{"compound": "low-density a-InGaZnO4 (ρ = 5.24 g/cm³)", "system": "O atom (bonded to 1 In and 2 Zn; to 1 In and 3 Zn without the defect; 3.22 Å from the defect) at interstitial H (charge -1; as a hydroxyl; nearest metals Zn at 2.4 Å, Zn at 2.4 Å, Ga at 2.7 Å, In at 3.0 Å and Zn at 3.4 Å)", "method": "DFT (r2SCAN)", "remark": "not checked against measurements; a learned potential made the glass; metals trap two of the electrons, and in HSE06 such forms are almost never as stable as charge +1; includes a lasting rearrangement of the glass; without the cell's charged background, about 0.2 eV higher per unit of positive charge; with the core hole its sign may differ", "initial-state O 1s core-level shift (CLS) from the mean O binding energy in the defect-free film [eV]": -0.87, "initial-state chemical shift of the O 1s XPS binding energy from the same atom's defect-free value [eV]": -1.00}